Simulation summary

Crystal & Symmetry & Method & Lattice parameter a [Å] & Unit-cell edge length c [Å] \\
\hline
Ba4SrGaAl5 & P-6m2 & r2SCAN meta-GGA & 6.027 & 10.99 \\
PtAu & R-3m & r2SCAN meta-GGA & 2.836 & 14.06 \\